Simulation summary

- isolated W adatom on W(110) with 0.25 ML of Si substituted into the surface layer: r2SCAN+rVV10 (remark: the added element's arrangement is assumed) ΔE for adatom–surface atom exchange -1.980 eV
- single adatom of Mo on Co(0001) with one quarter of its top-layer sites taken by Zr: RPBE (remark: functionals disagree on its spin; the added element's arrangement is assumed) ΔE for adatom–surface atom exchange 0.052 eV